Simulation summary

hexagonal silver chromium selenide AgCrSe2 [#194] was studied in r2SCAN meta-GGA, where its hole mass (in the ab plane) equals 0.84 m_e and its hole mass (along c) equals 1.3 m_e.
monoclinic lithium strontium phosphide Li3SrP2 [#12] was studied in r2SCAN meta-GGA, where its hole mass (along b) equals 0.28 m_e, its hole mass (normal to the ab plane) equals 0.86 m_e and its hole mass (along a) equals 2.3 m_e.
Within r2SCAN+rVV10, orthorhombic FrPbBi intermetallic [#44] is found to have a hole mass (along b) of 0.19 m_e, a hole mass (along c) of 2.5 m_e and a hole mass (along a) of 8.9 m_e.
Within r2SCAN meta-GGA, tetragonal lithium neptunium sulfide LiNpS2 [#141] is found to have a hole mass (in the ab plane) of 1.4 m_e and a hole mass (along c) of 1.9 m_e.
orthorhombic Na2 O8 P1 Tb1 W1 [#73] was studied in r2SCAN meta-GGA, where its hole mass (along b) equals 10 m_e, its hole mass (along a) equals 11 m_e and its hole mass (along c) equals 17 m_e.
Within r2SCAN meta-GGA, orthorhombic yttrium molybdenum nitride YMoN3 [#40] is found to have a hole mass (along a) of 0.39 m_e, a hole mass (along b) of 4.7 m_e and a hole mass (along c) of 8.9 m_e.
triclinic As2 Fe1 O7 Rb1 [#2] was studied in r2SCAN+U, where its hole mass (at 6° from [1−10]) equals 4.8 m_e, its hole mass (at 20° from [110]) equals 18 m_e and its hole mass (at 4° from c) equals 35 m_e.
tetragonal manganese zirconium tantalum oxide MnZrTaO6 [#102] was studied in r2SCAN+U, where its hole mass (in the ab plane) equals 3.8 m_e and its hole mass (along c) equals 10 m_e.
Within r2SCAN meta-GGA, tetragonal Ag2 P1 Rb1 S4 [#121] is found to have a hole mass (in the ab plane) of 0.67 m_e and a hole mass (along c) of 0.65 m_e.
monoclinic rubidium calcium uranium selenide Rb2Ca2USe6 [#12] was studied in r2SCAN+rVV10, where its hole mass (along b) equals 2.0 m_e, its hole mass (at 10° from the normal to the bc plane) equals 2.3 m_e and its hole mass (at 10° from c) equals 4.3 m_e.
monoclinic C6H16F4N2Si [#4] was studied in r2SCAN+rVV10, where its hole mass (at 12° from c) equals 2.4 m_e, its hole mass (along b) equals 4.5 m_e and its hole mass (at 12° from the normal to the bc plane) equals 14 m_e.
triclinic C16H11Cl2NO4 [#2] was studied in r2SCAN+rVV10, where its hole mass (along a) equals 4.1 m_e.